Relaxed structures from a DFT study of an As vacancy near the interface of Al2O3 on Ga-terminated GaAs(001)

They can include metastable forms and reference structures, such as a clean host or a free molecule. Learned potentials proposed many of the starting structures, and made any amorphous part.

A periodic cell (Al56As47Ga56H2O95, charge +3), relaxed in r2SCAN:
256
Lattice="11.3358 0 0 0 11.3358 0 -0.0466 0.1965 31.2178" pbc="T T T"
Ga 8.663 8.705 0.146
Ga 8.157 2.745 0.239
Ga 2.578 8.826 0.217
O 1.7 4.086 0.287
Ga 5.788 5.515 0.298
Ga 0.134 11.254 0.297
Ga 5.274 0.481 0.477
Ga 2.861 2.905 0.976
As 9.815 4.294 1.365
As 1.259 7.158 1.463
As 7.062 7.275 1.479
As 4.105 10.067 1.696
As 9.898 10.061 1.734
As 1.34 1.328 1.912
As 6.967 1.473 1.88
As 4.366 4.454 1.941
Ga 8.462 5.746 2.892
Ga 11.219 2.976 2.966
Ga 2.69 5.855 3.019
Ga 11.302 8.54 3.04
Ga 5.617 8.618 2.988
Ga 8.458 0.05 3.188
Ga 5.699 2.983 3.32
Ga 2.798 11.352 3.292
As 1.322 4.358 4.428
As 9.854 7.124 4.426
As 4.165 7.243 4.444
As 9.861 1.568 4.498
As 7.008 9.964 4.524
As 4.203 1.524 4.607
As 7.137 4.451 4.557
As 1.338 9.927 4.571
Ga 11.281 0.109 5.914
Ga 2.722 2.963 5.933
Ga 5.597 5.837 5.893
Ga 11.268 5.755 5.903
Ga 8.455 8.53 5.905
Ga 5.64 0.092 5.978
Ga 8.47 2.954 5.964
Ga 2.798 8.584 5.982
As 4.176 4.4 7.285
As 1.356 7.161 7.343
As 9.886 9.979 7.287
As 1.353 1.509 7.366
As 7.053 1.53 7.355
As 9.88 4.35 7.363
As 7.016 7.19 7.372
As 4.205 10.022 7.372
Ga 8.5 0.058 8.716
Ga 5.573 2.984 8.719
Ga 2.805 0.102 8.814
Ga 11.249 2.917 8.801
Ga 8.434 5.739 8.793
Ga 2.785 5.781 8.776
Ga 5.624 8.644 8.823
Ga 11.296 8.6 8.778
As 1.363 4.335 10.139
As 4.261 1.535 10.177
As 9.831 1.465 10.193
As 7.003 4.309 10.192
As 4.196 7.214 10.196
As 9.848 7.179 10.165
As 1.38 10.019 10.22
As 7.074 10.086 10.182
Ga 2.744 2.89 11.54
Ga 11.299 0.12 11.639
Ga 6.028 0.497 11.639
Ga 8.056 2.524 11.608
Ga 11.231 5.697 11.562
Ga 5.634 5.804 11.596
Ga 8.418 8.597 11.583
Ga 2.873 8.685 11.688
As 9.746 4.143 12.812
As 4.1 4.391 12.891
As 1.388 1.534 13.035
As 1.335 7.136 12.992
As 7 7.249 13.022
As 9.912 9.937 13.011
As 4.464 10.227 12.964
Ga 8.517 5.72 14.183
Ga 2.924 0.144 14.399
Ga 11.258 3.009 14.386
Ga 2.741 5.744 14.448
Ga 0.005 8.542 14.505
Ga 5.545 8.646 14.544
Ga 5.179 3.237 14.652
Ga 8.733 10.998 14.797
As 7.021 4.435 15.551
As 1.622 9.946 15.747
As 9.91 1.506 15.803
As 9.838 6.999 15.797
As 4.013 7.236 15.843
As 1.34 4.311 15.936
As 4.083 1.609 16.022
As 7.059 9.897 16.143
Ga 8.227 2.885 16.902
Ga 0.275 0.17 16.98
Ga 5.595 5.842 17.032
Ga 5.842 0.415 17.261
Ga 0.172 5.979 17.337
Ga 8.226 7.926 17.379
Ga 2.332 2.737 17.652
Ga 2.619 8.619 17.765
O 7.013 1.784 17.872
H 4.979 4.742 17.945
O 6.653 7.126 17.949
O 0.895 7.692 17.888
O 1.291 1.227 18.193
O 8.719 3.718 18.428
O 11.183 10.388 18.406
O 4.311 8.403 18.607
O 4.776 11.272 18.685
Al 11.09 8.69 18.83
O 11.259 5.089 18.919
O 9.428 7.963 18.865
O 2.832 3.902 18.994
O 2.335 9.982 19.221
Al 7.529 2.425 19.517
Al 5.798 7.613 19.558
Al 1.108 11.278 19.591
Al 10.028 3.879 19.678
Al 4.069 9.756 19.795
Al 5.187 0.811 20.134
O 6.377 3.78 20.054
Al 4.372 4.053 20.114
Al 1.373 4.769 20.153
O 4.884 6.035 20.186
O 6.904 0.775 20.302
O 9.133 2.308 20.285
O 0.345 3.171 20.334
O 1.867 6.621 20.285
O 7.316 6.904 20.399
O 6.075 9.331 20.354
Al 8.862 7.67 20.603
O -0.026 8.608 20.594
O 4.331 2.249 20.717
O 9.04 4.917 20.848
Al 7.229 5.189 20.807
O 10.882 11.275 20.751
O 1.845 0.881 21.004
Al 3.453 6.691 21.049
O 3.887 8.431 21.136
O 8.723 9.358 21.094
Al 7.319 10.498 21.184
O 4.269 11.022 21.183
Al 9.731 1.129 21.345
O 3.048 4.66 21.277
Al 0.557 7.08 21.427
Al 10.38 9.807 21.602
Al 0.89 2.215 21.669
O 0.297 5.292 21.651
Al 3.365 1.195 21.854
O 9.88 7.13 22.051
O 8.558 0.234 22.205
Al 5.003 9.27 22.291
Al 9.981 5.253 22.403
O 6.744 5.195 22.514
O 10.759 1.847 22.608
O 2.169 2.726 22.815
O 6.457 10.322 22.816
O 3.533 6.559 22.912
Al 2.964 4.478 23.04
O 1.038 7.678 23.032
O 6.034 7.864 23.028
O 6.663 2.097 23.249
O 9.011 3.845 23.3
Al 5.38 6.178 23.331
O 10.744 9.692 23.327
O 3.981 0.83 23.472
Al 7.219 3.782 23.502
O 4.617 4.372 23.61
O 3.703 9.393 23.607
Al 7.653 0.337 23.747
Al 10.637 7.611 23.847
Al 2.628 7.909 23.821
Al 9.835 2.452 24.002
O 10.627 5.814 24.03
Al 7.145 8.834 24.092
O 1.483 0.683 24.285
Al 5.333 1.606 24.278
O 8.241 10.177 24.549
Al 0.37 10.664 24.483
Al 3.067 10.885 24.479
Al 1.533 2.56 24.626
O 2.018 4.431 24.563
O 8.767 7.798 24.681
O 8.751 1.387 24.832
O 11.152 3.076 24.959
O 1.749 9.68 25.033
O 6.801 4.201 25.147
O 5.282 6.276 25.082
O 6.419 0.485 25.208
Al 4.989 4.445 25.405
Al 10.864 4.794 25.407
O 4.67 2.64 25.512
O 2.312 7.172 25.486
Al 9.467 9.383 25.512
O 11.005 8.165 25.585
O 6.107 8.944 25.616
O 10.592 10.778 25.831
Al 2.237 5.449 26.025
O 3.981 11.383 25.954
O 9.383 5.121 26.337
Al 5.841 7.326 26.346
Al 1.321 8.454 26.253
Al 7.784 1.154 26.416
O 2.026 2.3 26.386
Al 5.645 10.51 26.371
Al 8.956 7.086 26.507
Al 3.703 1.725 26.609
Al 7.592 4.564 26.695
O 3.744 4.851 26.662
O 0.619 5.224 26.748
O 7.33 6.493 26.813
O 7.928 2.784 27.04
O 8.858 8.902 27.101
O 4.599 7.216 27.589
Al 10.536 11.091 27.558
O 6.668 11.495 27.617
O 9.066 0.68 27.812
Al 0.866 2.296 27.785
O 6.059 4.518 27.808
O 2.09 9.006 27.773
O 4.838 9.823 27.857
O 0.701 0.551 28.03
O 10.68 3.158 27.997
O 9.943 6.908 28.003
Al 10.409 5.166 28.1
O 4.355 1.68 28.224
Al 4.519 5.52 28.266
Al 9.019 2.657 28.43
Al 3.752 8.529 28.4
O 11.006 9.696 28.509
O 8.653 4.506 28.782
Al 9.657 8.542 28.753
Al 4.848 11.314 28.761
Al 1.428 10.354 28.907
O 1.853 2.823 29.149
O 3.097 5.32 29.198
Al 7.698 11.456 29.208
Al 6.974 4.872 29.285
O 3.035 11.282 29.302
Al 3.145 1.711 29.535
O 0.122 5.351 29.582
O 5.728 6.071 29.721
O 8.426 9.843 29.716
Al 1.724 4.559 29.817
O 8.291 1.847 29.885
O 3.534 8.452 30.086
O 6.017 11.453 30.091
H 10.766 0.978 30.409
O 9.786 7.727 30.475
O 1.173 10.141 30.702
O 6.895 4.23 30.928
O 3.94 1.974 31.069
Ga 10.859 6.267 31.112

A periodic cell (Al56As47Ga56H2O95, charge +2, net moment 1 μB), relaxed in r2SCAN:
256
Lattice="11.3358 0 0 0 11.3358 0 -0.0466 0.1965 31.2178" pbc="T T T"
Ga 8.667 8.701 0.155
Ga 2.578 8.824 0.227
Ga 8.161 2.743 0.252
O 1.716 4.087 0.275
Ga 5.792 5.509 0.312
Ga 0.134 11.254 0.306
Ga 5.275 0.478 0.487
Ga 2.865 2.905 0.983
As 9.816 4.291 1.376
As 1.262 7.155 1.471
As 7.065 7.27 1.483
As 4.107 10.062 1.702
As 9.899 10.06 1.739
As 1.341 1.33 1.914
As 6.968 1.468 1.885
As 4.369 4.45 1.951
Ga 8.462 5.742 2.901
Ga 11.221 2.97 2.976
Ga 2.694 5.851 3.029
Ga 11.302 8.538 3.046
Ga 5.617 8.614 2.993
Ga 8.459 0.047 3.195
Ga 5.701 2.98 3.329
Ga 2.796 11.351 3.293
As 1.324 4.354 4.438
As 9.853 7.122 4.434
As 9.86 1.565 4.507
As 4.167 7.241 4.454
As 7.007 9.96 4.531
As 4.203 1.52 4.613
As 7.137 4.448 4.568
As 1.337 9.927 4.577
Ga 11.282 0.105 5.915
Ga 2.724 2.958 5.935
Ga 5.597 5.833 5.896
Ga 11.27 5.753 5.903
Ga 8.453 8.526 5.907
Ga 5.639 0.09 5.98
Ga 8.472 2.951 5.968
Ga 2.796 8.585 5.981
As 4.174 4.398 7.293
As 1.355 7.162 7.348
As 9.882 9.978 7.292
As 1.35 1.507 7.373
As 7.05 1.53 7.362
As 9.879 4.351 7.369
As 7.013 7.189 7.381
As 4.203 10.021 7.377
Ga 8.497 0.055 8.714
Ga 5.57 2.979 8.718
Ga 2.805 0.1 8.809
Ga 11.248 2.917 8.797
Ga 8.433 5.735 8.789
Ga 2.784 5.781 8.772
Ga 5.622 8.645 8.82
Ga 11.294 8.599 8.775
As 1.36 4.338 10.142
As 4.254 1.535 10.184
As 9.827 1.465 10.194
As 6.997 4.31 10.195
As 4.193 7.215 10.2
As 9.842 7.182 10.169
As 1.377 10.019 10.223
As 7.069 10.09 10.187
Ga 2.739 2.893 11.533
Ga 11.298 0.123 11.63
Ga 6.022 0.497 11.638
Ga 8.054 2.525 11.597
Ga 11.228 5.699 11.554
Ga 5.633 5.805 11.59
Ga 8.412 8.597 11.576
Ga 2.869 8.684 11.681
As 9.74 4.146 12.813
As 4.098 4.391 12.891
As 1.384 1.537 13.037
As 1.331 7.137 12.994
As 6.993 7.252 13.028
As 9.907 9.939 13.007
As 4.455 10.225 12.971
Ga 8.509 5.721 14.169
Ga 2.914 0.147 14.384
Ga 11.25 3.006 14.371
Ga 2.737 5.741 14.446
Ga 0.002 8.548 14.503
Ga 5.536 8.641 14.537
Ga 5.179 3.232 14.644
Ga 8.728 11 14.788
As 7.017 4.434 15.55
As 1.616 9.956 15.748
As 9.9 1.507 15.802
As 9.834 6.997 15.793
As 1.33 4.308 15.932
As 4.004 7.228 15.857
As 4.078 1.609 16.019
As 7.055 9.898 16.139
Ga 8.218 2.882 16.897
Ga 0.268 0.173 16.972
Ga 5.595 5.837 17.027
Ga 5.834 0.411 17.251
Ga 0.168 5.977 17.329
Ga 8.227 7.929 17.369
Ga 2.329 2.74 17.638
Ga 2.635 8.603 17.725
O 7.003 1.783 17.875
O 6.658 7.126 17.949
O 0.899 7.686 17.886
H 4.997 4.74 17.964
O 1.285 1.231 18.192
O 8.712 3.709 18.431
O 11.177 10.391 18.405
O 4.317 8.401 18.618
O 4.779 11.258 18.684
Al 11.1 8.691 18.821
O 11.255 5.087 18.918
O 9.432 7.967 18.862
O 2.824 3.9 18.995
O 2.328 9.979 19.212
Al 7.531 2.426 19.514
Al 5.803 7.613 19.55
Al 1.109 11.279 19.578
Al 10.027 3.877 19.674
Al 4.047 9.75 19.793
Al 5.19 0.802 20.125
O 6.379 3.779 20.06
Al 4.374 4.051 20.104
Al 1.374 4.764 20.143
O 4.893 6.04 20.193
O 6.906 0.769 20.305
O 9.131 2.307 20.291
O 0.342 3.17 20.335
O 1.87 6.613 20.283
O 7.323 6.905 20.398
O 6.071 9.321 20.386
Al 8.869 7.673 20.596
O -0.023 8.604 20.59
O 4.335 2.243 20.707
O 9.041 4.915 20.849
Al 7.229 5.191 20.806
O 10.885 11.276 20.753
O 1.847 0.881 21
Al 3.455 6.69 21.046
O 3.865 8.434 21.144
O 8.728 9.36 21.096
Al 7.323 10.498 21.19
O 4.268 11.019 21.181
Al 9.733 1.127 21.346
O 3.057 4.658 21.276
Al 0.562 7.078 21.422
O 0.301 5.29 21.65
Al 10.388 9.805 21.597
Al 0.893 2.213 21.667
Al 3.369 1.192 21.845
O 9.883 7.131 22.05
O 8.561 0.236 22.209
Al 5.01 9.269 22.274
Al 9.984 5.254 22.399
O 6.749 5.198 22.517
O 10.762 1.845 22.61
O 2.17 2.728 22.814
O 6.461 10.324 22.824
O 3.537 6.555 22.912
Al 2.97 4.478 23.038
O 1.043 7.678 23.027
O 6.037 7.864 23.027
O 6.667 2.099 23.252
O 9.015 3.845 23.301
Al 5.384 6.179 23.33
O 10.748 9.692 23.323
O 3.984 0.835 23.467
Al 7.224 3.785 23.504
O 4.622 4.371 23.612
O 3.712 9.395 23.605
Al 7.656 0.338 23.75
Al 10.641 7.611 23.842
Al 2.635 7.911 23.814
Al 9.838 2.451 24.002
O 10.631 5.814 24.028
Al 7.143 8.84 24.091
O 1.487 0.683 24.283
Al 5.335 1.607 24.278
Al 0.374 10.663 24.48
Al 3.073 10.885 24.473
Al 1.537 2.561 24.623
O 2.022 4.432 24.562
O 8.245 10.178 24.553
O 8.769 7.799 24.681
O 8.756 1.387 24.834
O 11.155 3.077 24.958
O 1.755 9.679 25.026
O 5.289 6.278 25.081
O 6.421 0.486 25.209
O 6.808 4.203 25.15
Al 4.997 4.446 25.407
Al 10.867 4.796 25.405
O 4.675 2.64 25.514
O 2.316 7.173 25.482
Al 9.472 9.381 25.512
O 11.01 8.166 25.58
O 6.109 8.946 25.618
O 10.598 10.776 25.829
O 3.984 11.385 25.949
Al 2.24 5.451 26.025
Al 1.325 8.455 26.248
O 9.386 5.123 26.334
Al 5.846 7.327 26.346
Al 7.789 1.15 26.419
O 2.028 2.3 26.383
Al 5.647 10.513 26.375
Al 8.958 7.087 26.507
Al 3.705 1.725 26.61
Al 7.597 4.563 26.704
O 3.749 4.852 26.656
O 0.622 5.225 26.746
O 7.333 6.495 26.816
O 7.928 2.78 27.04
O 8.862 8.902 27.1
O 4.604 7.22 27.588
Al 10.54 11.088 27.558
O 6.676 11.491 27.616
O 9.072 0.681 27.81
Al 0.867 2.296 27.784
O 6.055 4.518 27.804
O 2.09 9.008 27.767
O 4.836 9.826 27.857
O 0.704 0.55 28.028
O 10.679 3.157 27.996
O 9.945 6.909 28.001
Al 10.406 5.166 28.102
O 4.355 1.676 28.224
Al 4.514 5.524 28.265
Al 9.018 2.653 28.431
Al 3.75 8.528 28.399
O 11.008 9.694 28.508
O 8.642 4.507 28.767
Al 9.657 8.542 28.76
Al 4.841 11.31 28.771
Al 1.428 10.351 28.914
O 1.858 2.828 29.141
O 3.067 5.349 29.162
Al 7.698 11.453 29.215
Al 6.964 4.862 29.288
O 3.031 11.284 29.303
Al 3.144 1.713 29.539
O 0.112 5.346 29.585
O 5.709 6.052 29.727
O 8.428 9.84 29.716
Al 1.72 4.565 29.81
O 8.29 1.846 29.884
O 3.529 8.463 30.083
O 6.016 11.451 30.092
H 10.771 0.967 30.404
O 9.788 7.725 30.475
O 1.173 10.139 30.705
O 6.9 4.225 30.929
O 3.944 1.974 31.067
Ga 10.86 6.262 31.126

A periodic cell (Al56As47Ga56H2O95, charge -3), relaxed in r2SCAN:
256
Lattice="11.3358 0 0 0 11.3358 0 -0.0466 0.1965 31.2178" pbc="T T T"
O 1.733 4.067 0.244
Ga 8.676 8.7 0.171
Ga 2.579 8.824 0.244
Ga 8.173 2.749 0.276
Ga 5.808 5.5 0.338
Ga 0.144 11.258 0.332
Ga 5.279 0.473 0.505
Ga 2.868 2.905 1.005
As 9.829 4.288 1.387
As 1.275 7.148 1.477
As 7.08 7.261 1.492
As 4.117 10.052 1.707
As 9.909 10.055 1.747
As 1.353 1.325 1.934
As 6.981 1.455 1.882
As 4.381 4.439 1.968
Ga 8.475 5.729 2.946
Ga 11.227 2.954 3.025
Ga 5.625 8.602 3.029
Ga 2.709 5.843 3.072
Ga 11.315 8.526 3.076
Ga 8.469 0.039 3.227
Ga 2.809 11.34 3.323
Ga 5.711 2.955 3.357
As 9.87 1.546 4.538
As 1.337 4.34 4.463
As 9.868 7.113 4.457
As 4.184 7.222 4.481
As 7.013 9.957 4.545
As 4.218 1.5 4.639
As 7.155 4.412 4.585
As 1.352 9.91 4.598
Ga 11.278 5.731 5.946
Ga 5.61 5.784 5.931
Ga 8.462 8.53 5.939
Ga 5.649 0.077 6.036
Ga 11.308 0.086 5.967
Ga 2.737 2.937 5.984
Ga 8.484 2.925 6.026
Ga 2.813 8.573 6.023
As 4.19 4.358 7.339
As 9.888 9.978 7.327
As 1.377 1.484 7.415
As 7.059 1.509 7.417
As 9.905 4.322 7.406
As 1.371 7.141 7.373
As 7.028 7.16 7.363
As 4.213 10.003 7.419
Ga 5.571 2.934 8.825
Ga 2.788 5.749 8.82
Ga 8.435 5.722 8.803
Ga 5.645 8.588 8.833
Ga 11.313 8.59 8.809
Ga 8.517 11.385 8.809
Ga 2.861 0.114 8.902
Ga 11.249 2.86 8.87
As 1.391 4.29 10.191
As 7.006 4.343 10.206
As 9.894 7.127 10.173
As 4.171 7.212 10.226
As 7.093 9.984 10.184
As 4.365 1.434 10.33
As 9.769 1.521 10.294
As 1.377 10.015 10.252
Ga 2.824 2.864 11.586
Ga 11.263 5.674 11.606
Ga 5.586 5.769 11.614
Ga 8.495 8.566 11.582
Ga 11.243 0.101 11.653
Ga 2.839 8.658 11.74
Ga 7.875 2.594 11.843
Ga 6.326 0.31 11.939
As 9.746 4.184 12.843
As 4.253 4.233 12.991
As 1.34 7.113 13.027
As 7.009 7.231 13.022
As 4.417 10.163 12.98
As 1.374 1.516 13.056
As 9.798 10.023 13.061
Ga 5.949 2.748 14.202
Ga 8.499 5.715 14.233
Ga 7.921 11.396 14.214
Ga 2.961 0.181 14.421
Ga 11.163 2.94 14.397
Ga 2.755 5.575 14.383
Ga 11.306 8.628 14.456
Ga 5.584 8.656 14.536
As 9.705 1.38 15.646
As 6.997 4.462 15.629
As 4.093 7.07 15.732
As 9.829 7.081 15.764
As 1.607 9.981 15.756
As 4.168 1.742 15.923
As 1.292 4.276 15.923
As 7.066 9.954 16.102
Ga 0.124 0.174 16.899
Ga 8.167 2.807 16.864
Ga 5.657 5.829 17.08
Ga 5.686 0.351 17.184
Ga 0.105 5.98 17.239
Ga 8.256 8.071 17.331
Ga 2.762 8.312 17.348
Ga 2.341 2.661 17.535
O 6.89 1.739 17.916
O 6.659 7.246 17.94
O 0.994 7.616 17.867
O 1.159 1.261 18.154
H 4.946 4.888 18.151
O 11.055 10.434 18.382
O 8.612 3.631 18.455
O 4.181 8.357 18.652
O 4.654 11.104 18.665
O 9.56 8.011 18.805
Al 11.272 8.737 18.772
O 11.153 5.09 18.869
O 2.718 3.784 19.065
O 2.045 9.996 19.396
Al 7.458 2.433 19.493
Al 5.905 7.735 19.533
Al 0.982 11.376 19.527
Al 9.897 3.894 19.673
Al 3.704 9.662 19.773
Al 4.337 3.775 20.049
Al 1.248 4.728 19.983
Al 5.191 0.582 20.067
O 6.274 3.774 20.089
O 6.887 0.682 20.329
O 0.226 3.167 20.323
O 5.182 6.258 20.347
O 1.945 6.471 20.287
O 7.467 7.004 20.338
O 9.018 2.334 20.377
Al 9.016 7.71 20.511
O 6.092 9.306 20.505
O 4.342 2.053 20.632
O -0.009 8.547 20.583
O 8.954 4.947 20.847
Al 7.019 5.344 20.75
O 10.851 11.311 20.757
O 1.796 0.949 21.002
Al 3.571 6.607 21.003
O 8.787 9.381 21.091
O 3.736 8.406 21.189
Al 7.366 10.479 21.22
O 4.201 10.901 21.197
O 3.404 4.653 21.293
Al 9.702 1.151 21.361
Al 0.643 7.045 21.391
O 0.28 5.282 21.606
Al 10.448 9.801 21.557
Al 0.867 2.281 21.661
Al 3.357 1.085 21.776
O 9.9 7.152 22.067
O 8.56 0.247 22.249
Al 4.994 9.288 22.177
Al 9.941 5.287 22.347
O 6.742 5.256 22.525
O 10.751 1.864 22.625
O 2.126 2.836 22.798
O 3.559 6.51 22.932
O 6.462 10.34 22.857
Al 3.054 4.499 23.023
O 1.076 7.674 23.006
O 6.003 7.898 23.047
O 6.674 2.139 23.255
O 9.009 3.883 23.314
Al 5.4 6.206 23.337
O 10.777 9.714 23.302
O 3.971 0.883 23.439
Al 7.217 3.835 23.481
O 3.714 9.421 23.604
O 4.671 4.341 23.684
Al 2.682 7.906 23.744
Al 7.641 0.37 23.753
Al 10.658 7.62 23.79
Al 9.83 2.49 23.998
O 10.642 5.828 24.003
Al 7.103 8.904 24.068
O 1.491 0.734 24.255
Al 5.322 1.67 24.254
Al 0.375 10.716 24.451
Al 3.074 10.912 24.452
Al 1.542 2.621 24.586
O 2.06 4.475 24.556
O 8.231 10.214 24.58
O 8.769 7.828 24.681
O 8.755 1.419 24.842
O 11.159 3.109 24.956
O 1.746 9.754 25.037
O 5.313 6.297 25.098
O 6.403 0.529 25.201
O 6.849 4.233 25.158
Al 10.884 4.831 25.382
Al 5.04 4.464 25.451
O 2.345 7.217 25.453
O 11.023 8.179 25.549
Al 9.479 9.397 25.481
O 4.71 2.653 25.56
O 6.106 8.981 25.629
O 10.6 10.799 25.807
O 3.974 11.409 25.936
Al 2.263 5.494 26.003
Al 1.339 8.49 26.203
O 9.41 5.15 26.327
Al 5.869 7.357 26.346
Al 7.788 1.171 26.408
O 2.032 2.326 26.359
Al 5.641 10.553 26.364
Al 8.978 7.123 26.486
Al 3.699 1.738 26.607
Al 7.631 4.59 26.711
O 3.758 4.889 26.664
O 0.64 5.26 26.726
O 7.357 6.53 26.828
O 7.926 2.797 27.045
O 8.891 8.935 27.09
Al 10.54 11.097 27.536
O 4.625 7.255 27.593
O 6.689 11.507 27.603
O 2.085 9.025 27.744
O 9.083 0.701 27.795
Al 0.868 2.312 27.756
O 6.055 4.548 27.781
O 4.824 9.861 27.845
O 0.703 0.568 28.002
O 10.681 3.176 27.981
O 9.962 6.937 27.984
Al 10.418 5.196 28.085
O 4.347 1.688 28.225
Al 4.513 5.56 28.271
Al 9.023 2.662 28.427
Al 3.742 8.557 28.382
O 11.011 9.716 28.504
O 8.632 4.533 28.732
Al 9.661 8.563 28.763
Al 4.824 11.327 28.783
Al 1.42 10.36 28.917
O 1.866 2.851 29.104
O 3.045 5.398 29.138
Al 7.699 11.466 29.214
Al 6.956 4.865 29.283
O 3.014 11.305 29.289
Al 3.133 1.731 29.544
O 0.109 5.356 29.573
O 5.693 6.039 29.733
O 8.429 9.85 29.706
Al 1.719 4.582 29.795
O 8.293 1.855 29.872
O 3.513 8.501 30.059
O 6.016 11.459 30.08
H 10.801 0.961 30.402
O 9.791 7.732 30.459
O 1.176 10.141 30.699
O 6.907 4.215 30.909
O 3.949 1.975 31.058
Ga 10.866 6.264 31.148
